Calculated properties

r2SCAN predicts that polar orthorhombic (Pca21) HfO2 with Si on 6.25% of the cation sites ((111) film at 0% biaxial strain, one quasi-random Hf30Si2O64 cell, uniform polarization reversal with the polar and spacer layers swapping roles) (remark: not checked against measurements) has a total energy change on polarization reversal with the dopant configuration frozen of 0.0 meV per formula unit and a spontaneous polarisation along c, taken as half the switched charge of 37.7 μC/cm².
r2SCAN+rVV10 predicts that polar orthorhombic (Pca21) HfO2 with Ce on 12.5% of the cation sites, with the dopants filling adjacent cation planes in turn, normal to the polar phase's b axis (stress-free, Hf28Ce4O64 cell, uniform polarization reversal with the polar and spacer layers swapping roles) (remark: not checked against measurements) has a total energy change on polarization reversal with the dopant configuration frozen of 0.0 meV per formula unit and a spontaneous polarisation along c, taken as half the switched charge of 48.2 μC/cm².
LDA predicts that Ge-doped polar orthorhombic (Pca2_1) ZrO₂ with Ge on 6.25% of the cation sites and uncompensated vacancies on 1.56% of the O sites (stress-free, one quasi-random Zr30Ge2O63 cell, uniform polarization reversal through the tetragonal structure) (remark: not checked against measurements) has a total energy change on polarization reversal with the dopant configuration frozen of 22.1 meV per formula unit and a spontaneous polarisation along c, taken as half the switched charge of 45.7 μC/cm².
PBEsol predicts that wurtzite-type AlN with B substituting 25% of the cations in c-axis-oriented columns (stress-free, Al36B12N48 cell, uniform polarization reversal through the layered hexagonal structure) (remark: not checked against measurements) has a total energy change on polarization reversal with the dopant configuration frozen of 0.0 meV per formula unit.
r2SCAN gives Hf₀.₅Zr₀.₅O₂ (polar orthorhombic, No. 29) doped with In and Ta on 6.25% and 6.25% of the cation sites respectively (stress-free, one quasi-random Hf14Zr14In2Ta2O64 cell, uniform polarization reversal with the polar and spacer layers swapping roles) (remark: not checked against measurements) a total energy change on polarization reversal with the dopant configuration frozen of 0.7 meV per formula unit and a spontaneous polarisation along c, taken as half the switched charge of 51.5 μC/cm².
r2SCAN gives polar Pca2₁ HfO₂ containing Al on 6.25% of cation sites together with compensating O-site vacancies on 1.56% of O sites ((001) film at -2% biaxial strain, one quasi-random Hf30Al2O63 cell, uniform polarization reversal with the polar and spacer layers swapping roles) (remark: not checked against measurements) a total energy change on polarization reversal with the dopant configuration frozen of 30.0 meV per formula unit and a spontaneous polarisation along c, taken as half the switched charge of 49.7 μC/cm².
r2SCAN gives Si-doped polar orthorhombic (Pca2_1) HfO₂ with Si on 6.25% of the cation sites and uncompensated vacancies on 3.12% of the O sites (stress-free, one quasi-random Hf30Si2O62 cell, uniform polarization reversal with the polar and spacer layers swapping roles) (remark: not checked against measurements) a total energy change on polarization reversal with the dopant configuration frozen of 47.1 meV per formula unit and a spontaneous polarisation along c, taken as half the switched charge of 39.9 μC/cm².
PBEsol gives polar orthorhombic (Pca21) Hf0.5Zr0.5O2 with V on 6.25% of the cation sites and N on 3.12% of the anion sites (stress-free, one quasi-random Hf15Zr15V2O62N2 cell, uniform polarization reversal with the polar and spacer layers swapping roles) (remark: not checked against measurements) a total energy change on polarization reversal with the dopant configuration frozen of 15.0 meV per formula unit and a spontaneous polarisation along c, taken as half the switched charge of 48.1 μC/cm².